Computed values

Crystal, Space group, System, Method, Remark, Result
InGaZnO₄ in the amorphous state, -, "16 O atoms (those within 4 Å of the defect) at an O vacancy holding one H (charge -1; as H on metal; the missing O was bonded to 1 Ga and 3 Zn; nearest metals Zn at 1.6 Å, Zn at 1.8 Å, Ga at 1.9 Å, Zn at 2.0 Å and In at 3.4 Å)", r²SCAN, "not checked against measurements; a learned potential made the glass; metals trap two of the electrons, and in HSE06 such forms are almost never as stable as charge +1; without the cell's charged background, about 0.2 eV higher per unit of positive charge", average defect-induced change in the initial-state O 1s binding energy of the same atoms -0.11 eV
the reaction Ti(Cp)* → Ti(cyclo[CCHCHCHCH])* + H* on Si/Ti-terminated Ti5Si3(0001), -, -, RPBE//rev-vdW-DF2, this method puts whole depositions too far uphill; the program warned about an electronic state, reaction energy with each species adsorbed separately -0.17 eV
intermediate species in the vapor-phase reaction between IrCl(CO)₃ and Si₂Cl₆ that yields Ir(SiCl₃)(CO)₃ and SiCl₄, -, "singlet, whose only reacting bonds are the old Ir-Cl and the new Ir-Si", ωB97X-D3(BJ), -, Si-Cl internuclear distance for the bond formed in going from reactants to products 3.42 Å; Mayer bond order of the Si–Cl bond formed in the reaction 0.04
amorphous La2Si2O7, -, "reaction La-O + CH3OH → La-OCH3 + H-O of one molecule with one La-O bond, at one 2.16 Å bond picked for a low transition state and for a low product, with the attacked La bonded to 6 O, and the leaving O to 3 La at angles of 127° and 138° to the bond", r2SCAN on r2SCAN+rVV10 geometries, not checked against measurements; a learned potential made the glass; other bonds change too; the search is unsure in glasses with a metal; the starting state may be no true minimum, E(pre-reaction complex) − E(empty glass) − E(free molecule) -0.60 eV
the reaction RuCp2* → Ru(Cp)* + (Cp)* on Ru(10-15) precovered with 11.8 H per nm², -, 1.69 nm² cell, optB88-vdW//rev-vdW-DF2, the same calculation in rev-vdW-DF2 missed its lab check on clean surfaces' barriers, ETS − E(gas-phase reactant) -1.90 eV
amorphous In-Ga-Zn oxide (In:Ga:Zn = 3:1:1), -, "21 O atoms (those within 4 Å of the defect) at an O vacancy with one H 4.0 Å away (charge -1; as H on metal; the missing O was bonded to 2 In and 2 Zn; the metals nearest to the vacant site are Ga at 1.6 Å, In at 1.6 Å, Zn at 2.1 Å, Ga at 3.2 Å and Zn at 3.4 Å)", r²SCAN, "not checked against measurements; a learned potential made the glass; it may ionize in a larger cell; metals trap two of the electrons, and in HSE06 such forms are almost never as stable as charge +1; without the cell's charged background, about 0.2 eV higher per unit of positive charge", average defect-induced change in the initial-state O 1s binding energy of the same atoms -0.18 eV
In₂O₃ in the amorphous state, -, "O atom (bonded to 4 In; 3.97 Å from the defect) at an O vacancy holding one H (charge +1; as H on metal; the missing O was bonded to 4 In; nearest metals In at 1.9 Å, In at 2.2 Å, In at 2.2 Å, In at 2.7 Å and In at 3.4 Å)", HSE06 on r2SCAN geometries, such values missed their lab check; a learned potential made the glass, ¹⁷O quadrupolar coupling constant C_Q -1.19 MHz
m-WO₃(001)-supported Mo_5 cluster (bare support), -, unreacted with the surface, rev-vdW-DF2, the same calculation in r2SCAN+rVV10 missed its lab check; the flat form isn't level, energy difference between heaped or upright and flat-lying structures (former minus latter) -1.08 eV
dissociation of adsorbed CCF₂ into adsorbed CCF and F on Ir(100), -, -, harmonic transition-state theory on r2SCAN+rVV10//rev-vdW-DF2, the same calculation in rev-vdW-DF2 missed its lab check on barriers, "log10 kf(200 °C) in s⁻¹ 5.3; log10 kf(300 °C) in s⁻¹ 6.6; log10 kf(400 °C) in s⁻¹ 7.5; common logarithm of the rate constant of the back reaction in s⁻¹ per site, at 300 °C and unit coverages 3.0"
α-quartz SiO₂, P3₂21, "S incorporated on the O sublattice complexed with As incorporated on the Si sublattice, charge 0, spin 1/2, about C1 symmetry, nucleus: O with 1 Si at 1.62 Å and 1 As at 1.75 Å, 3.03 Å from the atom with the most spin", HSE06, -, local p-channel spin population (PAW-sphere projection) 0.005 electrons
aqueous Hf-O scission with HF₂⁻ as the etching species (Hf(OH)₃-OHf(OH)₃ cluster for HfO₂), -, "3 further explicit waters, etchant at 1 mol/L, a path on which the metal first binds the new group", ωB97M-V/C-PCM//B3LYP-D4, "this method missed its lab check; the metal has fewer neighbors than in many solids, so may react far more easily than its film; the metal may hold too few waters; ωB97M-V's barriers on metals are below measured ones; forms with a further bridge, which can be much lower, were left out", Gibbs free energy barrier at 25 °C (largest rise from the reactants or any preceding minimum) 68.3 kJ/mol; lg(k/s⁻¹) per bond from Eyring theory at 25 °C and c(etchant) = 1 mol/L 0.8
otherwise hydrogen-terminated Si(110) surface, -, "band of the scissor of NH2 bonded to Si (one mode per cell) at the reacting site after the step NH3(g) → NH2* + H* (at two bonded surface atoms (bare Si and bare Si)), 1.3 nm² cell", r2SCAN+rVV10, not checked against measurements; the product may have lower forms, IR band intensity per simulation cell (electric field along the surface normal) 6.7 km/mol
Al1 Os1, Pm3̄m, "Rh diffusion by exchange with a vacancy, on Os's site, paired with a vacancy of Os", r²SCAN, not checked against measurements, solute–vacancy binding energy (positive = attractive) 0.12 eV
gaseous MgCl(NiPr2), -, name: chloro(diisopropylamido)magnesium, binary-encounter-Bethe (BEB) theory on G0W0 levels//ωB97X-D3(BJ), not checked against measurements, "rate coefficient for ionization by electron impact (Maxwell–Boltzmann distribution, k_BT_e = 2 eV) 8.3e-16 m³/s; rate coefficient for ionization by electron impact (Maxwell–Boltzmann distribution, k_BT_e = 3 eV) 6e-15 m³/s; rate coefficient for ionization by electron impact (Maxwell–Boltzmann distribution, k_BT_e = 5 eV) 3.7e-14 m³/s; rate coefficient for ionization by electron impact (Maxwell–Boltzmann distribution, k_BT_e = 10 eV) 1.9e-13 m³/s"
amorphous 1:3:6 indium-gallium-zinc oxide, -, "O atom (bonded to 2 Ga and 1 Zn; 2.81 Å from the defect) at an O vacancy holding two H (charge 0; as two H on metals; the missing O was bonded to 2 Ga and 1 Zn; nearest metals Ga at 1.8 Å, Ga at 1.9 Å, Zn at 2.5 Å, Ga at 2.6 Å and Zn at 3.2 Å)", r²SCAN, not checked against measurements; a learned potential made the glass; with the core hole its sign may differ, O 1s BE shift (initial state only) vs. mean O BE of the defect-free film 0.00 eV; initial-state ΔBE(O 1s) vs. the same atom without the defect 0.07 eV
"Sc-O bond breaking by H₂O₂(aq), without O-O scission, in Sc₂O₃ modeled as a ScF₂(H₂O)-OSc(OH)₂(H₂O) cluster", -, "3 further explicit waters, etchant at 1 mol/L, a path on which the metal first binds the new group", ωB97M-V/SMD//B3LYP-D4, "this method missed its lab check; includes the metal's uptake of water; the metal may hold too few waters; forms with a further bridge, which can be much lower, were left out", Gibbs free energy of the product complex relative to the separated reactants at 25 °C -69.9 kJ/mol
"aqueous cleavage of the Ga-O bond of Ga(OH)2(H2O)-OSn(OH)3 (a cluster model of an oxide of In, Ga, Zn or Sn, such as IGZO or ITO) by HF with H3O⁺", -, "3 further explicit waters, etchant at 1 mol/L, its parts already together, a path on which the metal first binds the new group", ωB97M-V/C-PCM//B3LYP-D4, "this method missed its lab check; the metal has fewer neighbors than in many solids, so may react far more easily than its film; the metal may hold too few waters; ωB97M-V's barriers on metals are below measured ones; forms with a further bridge, which can be much lower, were left out", Gibbs free energy barrier at 25 °C (largest rise from the reactants or any preceding minimum) 57.7 kJ/mol; log10 of the per-bond transition state theory rate in s⁻¹ at 25 °C with 1 M preformed etchant complex 2.7
Cu, Fm3̄m, "random substitution of copper by palladium, 5.8 per 100 lattice sites, atoms at rest, averaged over directions", r2SCAN + Kubo-Greenwood on PBEsol geometries, -, residual resistivity ρ0 4.1 μΩ cm; specific residual resistivity of the defects ρ0/c 0.71 μΩ cm per % of sites
ZrF₄ (amorphous), -, "reaction Zr* + 4 F* + 2 HBr(g) → Zr vacancy + ZrF2Br2(g) + 2 HF(g) at a top Zr atom (originally bonded to 6 F), 1.39 nm² cell", RPBE//r2SCAN+rVV10, r2SCAN+rVV10 missed its lab check on which materials etch; one site of one small amorphous model, energy change of the overall reaction per etched atom 1.80 eV
Ge–Si oxidation by ClO⁻(aq) in SiGe modeled as the GeH(OH)₂-SiH₃ cluster, -, "3 further explicit waters, etchant at 1 mol/L, multistep oxidation", ωB97M-V/C-PCM//B3LYP-D4, "this method missed its lab check; only the oxidant's O transfer was searched, and its Cl transfer may be much faster; ωB97M-V's barriers for Ge and SiGe are far above those from measured etch rates", Gibbs free energy barrier at 25 °C (largest rise from the reactants or any preceding minimum) 41.4 kJ/mol; lg(k/s⁻¹) per bond from Eyring theory at 25 °C and c(etchant) = 1 mol/L 5.5
amorphous SiBCN with 8% H (modelled as Si28B24N54C8H10), -, "reaction Si-C + CH3OH → Si-OCH3 + H-C of one molecule with one Si-C bond, at one 1.82 Å bond picked for a low transition state, with the attacked Si bonded to 3 N and 1 C, and the leaving C to 1 B and 2 Si at angles of 106° and 133° to the bond", PBE0-D3(BJ) on r2SCAN+rVV10 geometries, "barely checked against measurements; the glass is a bond-switching model; other bonds change too; this glass's gap and easiest reactions may be those of defects; probably about 0.2 eV too low, to judge by coupled cluster on molecules; the attacked bond doesn't fully break", activation barrier ΔE‡ referenced to the molecule's most stable precursor state at the bond 0.81 eV
gas-phase EI fragmentation SeH(NiPr₂) + e⁻ → [Se(NiPr₂)]⁺ + H + 2e⁻, -, -, PBE0-D3(BJ)//ωB97X-D3(BJ), not checked against measurements, thermochemical threshold at 0 K 9.86 eV
dissociation of adsorbed Al(CH₃)₃ into adsorbed Al(CH₃)₂ and CH₃ on the Al/Ir-terminated IrAl(110) surface bearing 9.8 F atoms per nm², -, 1.02 nm² cell, harmonic transition-state theory on RPBE//rev-vdW-DF2, "the surface itself rearranges; an adsorbed state may be short-lived; the layer rearranges into a higher form than its reference, and a lower one may exist; the layer has a lower arrangement that the search missed; the search may have missed a lower arrangement of the layer; may include a further rebuilding of the surface; an earlier saddle may be higher", "common logarithm of the rate constant of the back reaction in s⁻¹ per site, at 300 °C and unit coverages -1.1"
"(Zn, Zr)-codoped w-AlN with Zn on 16.7% and Zr on 16.7% of cation sites", -, "(0001) film at -2% biaxial strain, one quasi-random Al32Zn8Zr8N48 cell, uniform polarization reversal through the layered hexagonal structure", r2SCAN+rVV10, this method missed its lab check; real films switch at far lower fields, "intrinsic switching field from the maximum slope of the energy path, forward 37.0 MV/cm; intrinsic coercive field for backward switching, from the steepest slope of the energy path 36.8 MV/cm"
Mo_Co at the Σ5 (310)[001] STGB in fluorite-type CoSi₂, -, 1.12 solute atoms per nm², LAK + Landauer transport, "the same calculation in r2SCAN missed its lab check on pure metals' clean boundaries; a lower structure may exist; a lower, rearranged form isn't counted; may not be converged", "solute contribution to the specific grain boundary resistance 0.3 fΩ m²; specific resistance (resistance × area) 2.77 fΩ m²; ⟨R⟩, average electron reflection probability 68.5 %; Landauer conductance per unit area 0.2476 ×10¹⁵ S/m²"
CH3N(CH3)CH2C(CH2)O adsorbed on Ni/Si-terminated NiSi(010) (axes b < a < c), -, -, RPBE//rev-vdW-DF2, the same calculation in rev-vdW-DF2 missed its lab check, "formation energy referenced to gas-phase CH₄, H₂O, NH₃ and H₂ 6.19 eV"
the reaction SiH(CH3)3* → Si(CH3)3* + H* on Mo(110) precovered with 10.7 O per nm², -, 1.12 nm² cell, r2SCAN+rVV10//rev-vdW-DF2, "the same calculation in rev-vdW-DF2 missed its lab check on clean surfaces' barriers; the layer has a lower arrangement that the search missed; the barrier may be too high, as the path starts above the reactants' lowest state; the saddle has no imaginary mode on a rigid slab", "intrinsic activation energy of the surface step, from the adsorbed reactant 0.93 eV"
P21/c HfO₂ co-doped with 6.25% Y on the cation sublattice and 3.12% H on the anion sublattice, -, "stress-free, one quasi-random Hf30Y2O62H2 cell", r2SCAN+rVV10, not checked against measurements, shortest pseudocubic lattice parameter 5.115 Å; bpc (apc ≤ bpc ≤ cpc) 5.182 Å; length of the longest pseudocubic cell edge 5.288 Å
isolated In(ads) at step B (triangular microfacet) of Zn(0001), -, -, RPBE, the same calculation in r2SCAN+rVV10 missed its lab check on barriers, "energy barrier for hops parallel to the step, at its lower edge 0.048 eV; activation energy for hopping down over the step edge, starting at the upper edge 0.155 eV; activation energy for step descent via the exchange mechanism, starting at the upper edge 0.173 eV"
ZrSiO4, I41/amd, "La on Zr's site next to interstitial H, charge +1, spin 1/2, about C1 symmetry", PBEsol on HSE06 geometries, this charge is never the stable one, total spin population on the H atoms 0.00 electrons; total spin population on the La atoms 0.01 electrons; total spin population on the O atoms 1.02 electrons; total spin population on the Si atoms -0.01 electrons; total spin population on the Zr atoms -0.02 electrons
β-Ga₂O₃, -, "Mg incorporated on the Ga sublattice complexed with Ca incorporated on the Ga sublattice, in its lowest form at each charge", HSE06, the pair may not be bound; not checked against measurements, "relaxation volume of the defect with charge -1, electron chemical potential at the VBM 17.1 Å³; relaxation volume (charge state -1, electron reservoir at the CBM) 9.7 Å³"
clean (1̄11) face of ZrO₂ in the monoclinic phase, -, "surface Zr atom (bonded to 6 O and H; 1.4 Å below the adsorbate-free surface's top heavy atom; one of 3 alike) beside intact adsorbed Si2H6, coverage 0.75 per nm²", r2SCAN ΔSCF on r2SCAN+rVV10 geometries, "its lab check passed, but had no case like this; its calibration, in a metal, may not carry over; at best metastable, as a reacted form is lower; less sure, as electrons probably drifted into a level that the hole pulls down; less sure for a transition metal in a compound", "Zr 3d5/2 BE (vs. E_vac of the adsorbate-free surface, one-point calibration to experiment) 186.64 eV"